Compound, System, Functional, Remark, Estimated outward kinetic energy Ek retained by SiH3 after ejection by a recoil of 4.047 eV [eV], Estimated outward kinetic energy Ek retained by SiH3 after ejection by a recoil of 4.27 eV [eV]
"Si(100)-(2×1), with one H on each dimer atom, then modified (added HCl: 5.1 per nm²)", "recoil ejection of SiH3 from the surface, kick along the outward normal to the group SiH3 as a whole, which has 1 Si-Si bond to the surface and whose Si lies 2.39 Å below the highest atom, 1.18 nm² cell at 0 K", r²SCAN molecular dynamics, not checked against measurements, 0.17, 0.36